First-principles data

| Crystal | Functional | Remark | Result |
|---|---|---|---|
| melt-quenched amorphous Ge31As25Sb13Te31 | r²SCAN+rVV10 | a learned potential made the glass | mass density ρ_m 5.488 g/cm^3; elastic modulus 32.8 GPa; average coordination number Z 3.06; bond length (mean) 2.635 Å; formation energy per atom 0.0769 eV atom⁻¹ |
| melt-quenched amorphous 50BaO-50HfO2 (mol%) | r²SCAN+rVV10 | a learned potential made the glass | mass density ρ_m 6.990 g/cm^3; elastic modulus 64.8 GPa; mean cation coordination number 6.25; bond length (mean) 2.449 Å; formation energy per atom -3.47 eV atom⁻¹ |